Simulation summary

Within DFT (r2SCAN), the rubidium protactinium oxide RbPaO$_{3}$ (R$\bar{3}$, no. 148) is found to have a ρ of 6.02 g/cm^3, a decomposition energy ΔE$_{d}$ (compound minus competing phases) of 84 meV atom⁻¹ and a cohesive energy per atom of 6.37 eV per atom.

Within DFT (r2SCAN), Sr3Be4N4Te (P4/nbm) is found to have a magnetization M of 0.00 μB/atom.